Simulation summary

Q: What does optB88-vdW//rev-vdW-DF2 give for the reaction Cu(acac)* → Cu(CH3C(O)CHC(CH2)O)* + H* on Cu(111) (acac: acetylacetonate) (remark: the same calculation in rev-vdW-DF2 missed its lab check)?
A: The intrinsic activation energy of the surface step, from the adsorbed reactant is 1.38 eV.

Q: What does DFT-r2SCAN give for hydrogen interstitial near the interface between orthorhombic Hf0.5Zr0.5O2(100) and amorphous SiO2 (2.8 Å from interface 2 in a-SiO2, bonded to 1 O for q = +1 and to 1 Si + 1 Zr for q = -1) (remark: one site in one model; its depth differs with its charge; the same calculation in HSE06 missed its lab check)?
A: The effective correlation energy U (negative for negative-U behavior), charge state 0 is -2.67 eV.